formula  system  theory  remark  result
cubic yttrium(III) oxide  F(O)-Ca(Y) pair, ground-state structure at each charge state q  HSE06  the supercell may bias an open shell's anisotropy; not checked against measurements  lowest diagonal component of the elastic dipole tensor in its principal axes, for charge state +1 and a Fermi level at the valence band edge (positive if it swells the crystal) 2.8 eV; intermediate principal value of the force dipole tensor (elastic dipole, positive for dilation of the crystal) in the +1 charge state, E_F at the valence band top 4.1 eV; most positive principal value of the elastic dipole tensor for charge state +1, Fermi level pinned at the VBM (positive for an expansive defect) 5.1 eV
the intermediate in the aqueous cleavage of the Sn-O bond of Sn(OH)3-OSn(OH)3 (a cluster model of SnO2) by F⁻  3 further explicit waters, etchant at 1 mol/L, a path on which the metal first binds the new group; at this point: with the bond whole and a new group other than water on the metal  ωB97M-V/SMD//B3LYP-D4  -  Wiberg bond index (WBI) for the Sn-O bond to the departing group 0.42; IAO charge q(O) of the leaving atom -0.86 e